Task: estimate the GFN1-xTB (tight binding) result for Ga substituting for Ge (site 3 of 3) in Ge3Si (Pmc21) (1 in 24).
Answer: calculated energy gap between occupied and unoccupied states 0.000 eV

Q: What does r2SCAN give for a neutral vacancy on the S sublattice (V_S) (site 1 of 2) in trigonal Hf4S2Se5Te (No. 156) (48 atoms/cell)?
A: The average DOS within approximately ±0.4 eV of the Fermi level is 0.223 states/eV per atom.

Q: What does HSE12s give for a (010)-oriented surface of monoclinic NbW3Mo6 (No. 11) (film thickness 4.4 Å) (remark: doubtful: it includes the strain energy of another functional's geometry)?
A: The surface energy γ is 3.32 J m⁻².

Task: estimate the r2SCAN result for a (11-20)-oriented surface of rhombohedral K4BeP2 (No. 166) (film thickness 8.3 Å).
Answer: ionization potential 2.74 eV

Q: What does MACE-MPA-0 (machine-learned potential) give for Ag2SnTe3 (Cc)?
A: The enthalpy of formation is -0.17 eV atom⁻¹.

Task: estimate the HSE06 result for Re substituting for Pb in beta-PbO (Pbcm) (1 in 16) (remark: doubtful: it includes the strain energy of another functional's geometry).
Answer: ΔE_sub 2.37 eV

Task: estimate the r2SCAN result for a (111)-oriented surface of pyrite-type RhO2 (film thickness 8.3 Å).
Answer: vacuum work function 6.65 eV

Q: What does r2SCAN give for a neutral Cu interstitial defect (Cu_i) in tetragonal Ca2PdH4 (No. 139) (supercell size: 35 atoms, reference: pure elements)?
A: The ΔEf is 1.23 eV.